DFT results

Q: What does HSE06 give for the nitrogen self-interstitial (N_i) in wurtzite gallium(III) nitride (P6_3mc, hexagonal) (charge +2, spin 1/2, about C1 symmetry, nucleus: Ga with 4 N at 1.89 to 2.05 Å, 2.77 Å from the atom with the most spin) (remark: the isotropic part lacks core polarization)?
A: The A_iso(⁶⁹Ga) is 66.7 MHz and the axial hyperfine coupling constant b of ⁶⁹Ga (with A∥ = a + 2b) is 21.2 MHz.